DFT results

the reaction SiH3N(C(CH3)(NCH3))(CH3)* → SiH2N(C(CH3)(NCH3))(CH3)* + H* on Cu(111) was studied in rev-vdW-DF2 (remark: it probably has a faster way to split), where its r(Si···H) of the scissile bond in the transition structure equals 1.92 Å, its rigid-slab imaginary frequency at the first-order saddle point, given as a positive number equals 508 cm^-1, its net adsorbate charge at the transition state from Bader analysis equals -0.15 e and its ZPE correction to E_a,fwd equals -0.06 eV. The B_{Si} defect in diamond cubic Si (charge -1, no free-carrier scattering) was studied in PBEsol (partly with r²SCAN force constants) + T-matrix and Boltzmann transport (remark: the same calculation in r2SCAN missed its lab check on dopants that give free carriers), where its κ_ph (T = 300 K, n_def = 1 × 10¹⁷ cm⁻³) equals 131 W/m·K, its lattice thermal conductivity at 300 K for a defect concentration of 1 × 10¹⁸ cm⁻³ equals 131 W/m·K, its phononic thermal conductivity at 300 K with 1 × 10¹⁹ defects per cubic centimetre equals 127 W/m·K, its lattice thermal conductivity (LTC) with 1 × 10^20 defects/cm^3 at T = 300 K equals 107 W/m·K and its phonon thermal conductivity at 300 K and a defect density of 1 × 10²¹ cm⁻³ equals 63.5 W/m·K. Within r²SCAN, the Sn atom at the Cu/Ta2N coincidence interface with Cu(111) parallel to Ta-terminated trigonal Ta2N(0001) (substituting for Cu 1.0 Å from the interface plane, one solute atom per 0.72 nm², matched at 13:9 surface cells, rotated by 13.9°, Ta2N strained by -1.2% and -1.2%) (remark: not checked against measurements; an idealized interface, with no sites tried inside the Ta2N) is found to have an energy change on moving the solute from a substitutional site in bulk Cu to the segregation site of -0.14 eV. The reaction Zn(C2H5)2(g) + H* → ZnC2H5* + C2H6(g) (exchange with a surface group; the molecule's C atom bonds to the surface group's H atom, and the rest of the molecule stays on the surface) at a surface P atom on H-terminated InP(001)-(2×2) (one H on each dimer, 1.39 nm² cell) was studied in RPBE//r²SCAN+rVV10 (remark: not checked against measurements), where its activation energy from the adsorbed state equals 0.85 eV, its E_TS relative to separated reactants equals 1.17 eV, its reverse barrier from the adsorbed products equals 2.01 eV and its overall activation energy, largest rise from any state to a later one, with desorption included equals 1.17 eV. Within r²SCAN with semicore states, an O atom (bonded to 1 In, 1 Ga and 1 Zn at 1.83 to 2.08 Å) in amorphous InGaZnO4 with a low mass density of 5.24 g cm⁻³ (defect-free, quenched sample 1) (remark: such values missed their lab check; a learned potential made the glass) is found to have an oxygen-17 quadrupolar coupling C_Q of 5.04 MHz. O interstitial in an amorphous In-Ga mixed oxide (In:Ga = 1:2 by moles of metal) (charge -2, as an oxide ion, with O bonded to Ga at 1.97 Å, Ga at 2.04 Å, In at 2.10 Å, In at 2.33 Å) was studied in r²SCAN (remark: a learned potential made the glass), where its wavenumber of the highest harmonic normal mode of the defect in a frozen host equals 558 cm^-1 and its AIM charge q(O) of that atom equals -1.34 e. Within r²SCAN, H interstitial in an amorphous In-Zn mixed oxide (In:Zn = 5:1 by moles of metal) (remark: a learned potential made the glass; not checked against measurements; some of its traps are shallow in r2SCAN, and may ionise in a larger cell) is found to have an inter-site SD of the energy change on going from the hydride to a hydroxyl beside two trapped electrons at net charge -1 of 0.40 eV. B substituting for Si at the Σ3 (112)[1-10] symmetric tilt grain boundary in fluorite CoSi2 (2.89 solute atoms per nm²) was studied in PBEsol + Landauer transport (remark: the same calculation in r2SCAN missed its lab check on pure metals' clean boundaries; may not be converged), where its excess specific resistance relative to the clean boundary equals 0.24 fΩ m², its specific resistance equals 1.85 fΩ m², its mean electron reflection probability equals 60.2 % and its ballistic Landauer conductance per unit area equals 0.3258 ×10¹⁵ S/m². Within CCSD(T)//ωB97X-D3(BJ), the gas-phase ion-pair dissociation e⁻ + CH2FCH2F → CH2FCHF⁺ + H⁻ + e⁻ (parent molecule: 1,2-difluoroethane) (remark: not checked against measurements) is found to have a minimum energy thermochemically required for the reaction at 0 K of 12.02 eV. Within r²SCAN, hexagonal wurtzite Al0.75Sc0.25N with compensating cation and N vacancies at sublattice site fractions of 2.08% and 2.08% respectively (stress-free, one quasi-random Al35Sc12N47 cell) is found to have a c-axis longitudinal acoustic velocity with piezoelectric stiffening of 8.92 km s⁻¹. Within ωB97M-V/SMD//B3LYP-D4, the second transition state in the aqueous cleavage of the B-N bond of B(NH2)(OH)-NHB(NH2)2 (a cluster model of boron nitride) by HF2⁻ (3 further explicit waters, etchant at 1 mol/L, associative path; at this point: H transfer) is found to have a WBI(B–N_leaving) of 0.71, an IAO charge on the central B atom of 0.90 e and a net atomic charge of the leaving N from IAO population analysis of -0.81 e. Interstitial Cu in alpha-quartz SiO2 [P3221] (net spin 1 μB at charge +2 and 0 μB at charge +1, in a metastable form at charge +1) was studied in r²SCAN (remark: from an extrapolated curve; such barriers missed their lab check, and real ones can be far lower), where its classical hole capture barrier at charge +1 from the configuration coordinate diagram equals 0.06 eV and its Marcus barrier for hole capture in charge state +1 equals 0.06 eV. Within LAK ΔSCF on r²SCAN geometries, an O atom (of a hydroxyl; neighbours Zn at 2.03 Å (which has 4 O), In at 2.16 Å (5 O); H at 1.018 Å; 1.02 Å from the defect) at interstitial H (charge -1; as a hydroxyl; nearest metals Zn at 2.3 Å, In at 2.6 Å, In at 2.8 Å, Zn at 2.9 Å and In at 2.9 Å) in amorphous In-Ga-Zn-O (In:Ga:Zn = 5:1:6) (remark: a learned potential made the glass; it may ionize in a larger cell; metals trap two of the electrons, and in HSE06 such forms are almost never as stable as charge +1; without the cell's charged background, about 0.2 eV higher per unit of positive charge) is found to have an O 1s BE shift vs. mean O BE of the defect-free film of 0.92 eV. Measurements on Pd2Si (P-62m) find a work function of 5.1 eV. Within rev-vdW-DF2, the Pd2Si (10-10) surface [P-62m, #189] (outer planes as cut: Pd/Si/Pd/Pd at depths of 0.0/0.4/0.7/1.9 Å) (remark: not checked against measurements) is found to have a vacuum work function of 4.86 eV. the product complex for the gas-phase protonolysis reaction InF3 + HCl → InClF2 + HF (singlet) was studied in PW6B95-D3(BJ)//ωB97X-D3(BJ) (remark: not checked against measurements), where its enthalpy relative to the separated reactants at 298 K equals -116.4 kJ mol⁻¹. Within RPBE//rev-vdW-DF2, the reaction Rh(EtCp)(chd)* → Rh(cyclo[C(CHCH3)CHCHCHCH])(chd)* + H* on Rh(111) precovered with 10.2 H per nm² (1.57 nm² cell, chd: 1,3-cyclohexadiene) (remark: the reactant is unbound in this method, so this means little) is found to have a forward activation barrier from the adsorbed reactant of 0.89 eV. Within r²SCAN+rVV10, the reaction In-O + H2O → In-OH + H-O of one molecule with one In-O bond in amorphous In2O3 (at one 2.07 Å bond picked for a low transition state and for a low product, with the attacked In bonded to 5 O, and the leaving O to 3 In at angles of 90° and 143° to the bond) (remark: a learned potential made the glass; other bonds change too; rough, as the saddle's unstable mode wasn't resolved; the attacked bond doesn't fully break; a higher saddle may lie on the way) is found to have a change in zero-point energy from the isolated gas molecule and empty glass to the transition state of 0.05 eV. The reaction RuO4 → RuO4* (in which the surface's Si-N bond parts) at a full inhibitor layer of octylphosphonic acid (bound by OctPO3H2 + NH2* → PC8H18O3* + NH3; 4.3 per nm²), less one molecule per cell, on a-Si3N4 with 4.3 NH2/nm² and 4.3 NH/nm² (1.16 nm² cell) was studied in rev-vdW-DF2//r²SCAN+rVV10 (remark: not checked against measurements; a structure isn't fully relaxed; from a constrained structure, not a true saddle; its edge-sharing tetrahedra may be unusually reactive; its electronic state is in doubt; one patch of a glass that a learned potential made; other bonds change too; the reference layer relaxed to a lower form; the slab has a lower form), where its E_TS relative to the separated reactants equals 5.36 eV, its activation barrier from the adsorbed state equals 5.66 eV and its ΔE_TS, inhibited minus uninhibited surface, each at its best site equals 5.04 eV. AlCl3 + Al(CH3)3 → Al(CH3)Cl2 + Al(CH3)2Cl (gas-phase ligand exchange) was studied in ωB97X-D3(BJ), where its Al-C bond length in the first product (bond formed by the reaction) equals 1.93 Å, its BO_Mayer(Al–C) of the new bond in product 1 equals 1.13, its partial atomic charge (Hirshfeld) on Al in product 1 equals 0.56 e, its Al-Cl bond length in the second product (bond formed by the reaction) equals 2.11 Å, its Al-Cl Mayer BO (bond formed, product 2) equals 1.14 and its Hirshfeld charge on Al in the second product equals 0.58 e. the gas-phase reaction MoOF4 + SiCl(OSiH3)3 → MoOClF3 + SiF(OSiH3)3 (second reactant: a molecular model of a chloride; surface modeled: silica) was studied in PW6B95-D3(BJ)//ωB97X-D3(BJ) (remark: not checked against measurements), where its enthalpy of reaction at 298 K equals -38.0 kJ mol⁻¹. Within PBEsol + Boltzmann transport with a constant mean free path, NiAs-type IrSb (r2SCAN structure) (remark: not checked against measurements; the lattice has imaginary phonons at 295 K in one or more functionals) is found to have a transverse ordinary magnetoresistance Δρ/ρ_0 (three-axis mean, B × mean free path = 100 T·nm) of 0.63 %, a transverse ordinary magnetoresistance Δρ/ρ_0 (three-axis mean, B × mean free path = 1000 T·nm) of 20 %, an orbital Δρ_∥/ρ_0 averaged over three axes at Bℓ = 100 T·nm of 0.18 % and an orbital Δρ_∥/ρ_0 averaged over three axes at Bℓ = 1000 T·nm of 5.2 %. The reaction Si-N + H2 → Si-H + H-N of one molecule with one Si-N bond in amorphous Si40O40N18C10H14 cell representing SiOCN with 11 at.% H (at one 1.75 Å bond picked for a low product, with the attacked Si bonded to 2 O and 2 N, and the leaving N to 3 Si at angles of 125° and 126° to the bond) was studied in r²SCAN+rVV10 (remark: the glass is a bond-switching model), where its calculated band gap at Γ of the host cell before the molecule is added equals 4.34 eV, its calculated HOMO–LUMO gap of the reactant-complex cell at Γ equals 4.36 eV, its calculated zone-center band gap of the transition-state supercell equals 4.45 eV and its calculated E_g(Γ) of the product cell equals 4.28 eV. Within transition-state theory on HSE06-D3(BJ)//r²SCAN+rVV10 with a CCSD(T) cluster correction, the reaction H* + H* → H2(g) (recombinative desorption) at two bonded surface atoms (Ge-H and Ge-H) on H/Ge(110) (1.36 nm² cell) (remark: r2SCAN+rVV10 missed its lab check on barriers) is found to have a log10 of the rate constant in s⁻¹ at 300 °C of -9.3, a log10 of the rate constant in s⁻¹ at 400 °C of -5.8 and a log10 of the rate constant in s⁻¹ at 500 °C of -3.3. A surface Hf atom (bonded to 6 O, and to F of the adsorbate; 1.3 Å below the adsorbate-free surface's top heavy atom; one of 2 alike) beside reacted SiF4 (split into F3Si (on Hf and O) and F (on Hf)) on clean monoclinic HfO2(-111) surface (coverage 0.76 per nm²) was studied in PBEsol ΔSCF on r²SCAN+rVV10 geometries (remark: its lab check passed, but had no case like this; other products may be lower; less sure for a transition metal in a compound), where its hafnium 4f7/2 core-electron binding energy shift (ΔCEBE) from the same level in the substrate equals 0.10 eV. Br-doped ZnO (P63mc, 2.78% of O sites substituted, 1.2×10²¹ cm⁻³) (periodic array of neutral dopants, at the undoped r2SCAN lattice, no spin-orbit coupling) was studied in LAK on r²SCAN geometries (remark: not checked against measurements), where its Fermi energy above the conduction band edge for jellium doping of the pure host to the same electron density equals 1.185 eV. The Ru_{N} defect in Ta4N3 [I4/mmm, #139] (an ordered alloy, the lowest of the inequivalent sites, rich limits set by the pure elements or spontaneous vacancies, ignoring other compounds) was studied in PBEsol on r²SCAN geometries (remark: not checked against measurements), where its solution energy of Ru under Ta-rich conditions, relative to bulk Ru equals 5.86 eV and its solution energy of Ru under N-rich conditions, relative to bulk Ru equals 7.21 eV. Ru(CH3CH)Cp(CO)2 adsorbed on Ru(10-11) was studied in optB88-vdW//rev-vdW-DF2 (remark: the same calculation in rev-vdW-DF2 missed its lab check; some starts fell apart, so it may be short-lived), where its E_f (vs. Ru(s), CH4(g), H2O(g), H2(g)) equals 7.13 eV. Within scalar-relativistic r²SCAN, a free pair of neutral scandium and selenium atoms (lowest electronic state found) is found to have an energy of the next electron configuration found above the lowest at 1.1 Å separation of 0.99 eV, an energy of the next electron configuration found above the lowest at 1.2 Å separation of 0.19 eV, an energy of the next electron configuration found above the lowest at 1.3 Å separation of 0.60 eV and an energy of the next electron configuration found above the lowest at 1.4 Å separation of 0.05 eV. Within r²SCAN, an O atom (bonded to 2 In, 1 Ga and 1 Zn at 1.94 to 2.23 Å) in amorphous In-Ga-Zn-O (In:Ga:Zn = 1:1:2) (defect-free, quenched sample 3) (remark: such values missed their lab check; a learned potential made the glass) is found to have an oxygen-17 quadrupolar coupling C_Q of -3.66 MHz and a η_Q of 0.48. a rutile TiO2 supercell (8 formula units) with 2 Ta substituting for Ti and 2 N for O (lowest arrangement found, stress-free, space group P1, the ideal rutile cell's axes a ≤ b) was studied in r²SCAN+rVV10 (remark: not checked against measurements; the cell is polar, so this may be a frozen ferroelectric's response; undoped rutile TiO2 comes out much too soft; includes local shifts around the defects), where its P_ion (formal charges) equals 8.8 μC/cm2. Within r²SCAN, trivalent Si (bonded to one Ge, one O and one Si) with added Cl near the interface of the HfO2/SiO2 gate dielectric with strained Si0.75Ge0.25(001) lattice-matched to Si (0.6 Å into the Si0.75Ge0.25 from interface 1, the upper (001) face of Si0.75Ge0.25 against SiO2) (remark: one site in one model; the site was built around H, so may be tight; a lower structure may be missing; not checked against measurements) is found to have a ΔE(passivation) with Cl2 molecules as the source or sink of atoms, for ε_F at midgap in Si0.75Ge0.25 (negative values exothermic) of -2.65 eV and a passivation reaction energy (negative if exothermic) from HCl, releasing 1/2 H2 (Fermi level at mid-gap of Si0.75Ge0.25) of -1.68 eV. Within transition-state theory on rev-vdW-DF2, a single Rh adatom on bare RuAl(110) (remark: the same calculation in r2SCAN+rVV10 missed its lab check on barriers) is found to have a hopping rate per path in the easiest direction at 25 °C of 8200 s⁻¹, a hopping rate per path in the easiest direction at 100 °C of 350000 s⁻¹, a hopping rate per path in the easiest direction at 250 °C of 2.5e+07 s⁻¹ and a hopping rate per path in the easiest direction at 400 °C of 2.7e+08 s⁻¹.